First-principles data

compound & space group & system & method & result \\
\hline
CuPt3Ca2 & R-3m, No. 166 & neutral copper vacancy, 24-atom simulation cell & HSE06 & electronic density of states near the Fermi level (within about 0.4 eV) 0.399 states/eV per atom \\
(001)-oriented NiZrGe surface & Pnma, No. 62 & d_slab = 7.3 Å & PBEsol & E_surf 2.54 J m⁻² \\
Zn8AuMg3 & R3m, No. 160 & - & PET-OMAD-S (machine-learned potential) & stiffness matrix element C44 35.64 GPa; ν_VRH 0.293 \\
MoW3S4Te4 & Cm, No. 8 & two-dimensional crystal, layer number N = 1 & r2SCAN+rVV10 & calculated minimum direct band gap 1.431 eV \\